At the r2SCAN level, MgCu3Al2 (P4/mmm) shows a rigidity modulus of 47.2 GPa, an elastic modulus of 124 GPa, a ν of 0.31, a mass density of 5.47 g/cm3, an incompressibility K of 108 GPa and a universal anisotropy index A^U of 4.4.
At the r2SCAN level, Ba2AgSn6 (P-3m1) shows a cell volume per atom of 29.7 Å3/atom.